{"formula": "Ti₅Co₆Nb", "sg": "Cmmm", "xc": "PET-OMat-S (machine-learned potential)", "heat of formation [eV/atom]": -0.3}
{"formula": "NbIrGe", "sg": "P-42m", "xc": "r2SCAN", "heat of formation [eV/atom]": -0.5}
{"formula": "LaBiO4", "sg": "C2/c", "xc": "MACE-MPA-0 (machine-learned potential)", "heat of formation [eV/atom]": -2.2}
{"formula": "Cd5ZnSSe5", "sg": "P3m1", "xc": "LDA", "heat of formation [eV/atom]": -0.5}